{"formula": "ReO2", "sg": "I4/mcm, no. 140", "xc": "GGA-PBE", "net magnetization [μB/atom]": 0.00}
{"formula": "BaYb4O5", "sg": "I4/m", "xc": "r²SCAN", "net magnetization [μB/atom]": 0.00}
{"formula": "Hf2VMo3", "sg": "R-3m, no. 166", "xc": "GGA-PBE", "net magnetization [μB/atom]": 0.00}
{"formula": "CdFeO3", "sg": "R-3, no. 148", "xc": "r²SCAN", "net magnetization [μB/atom]": 0.80}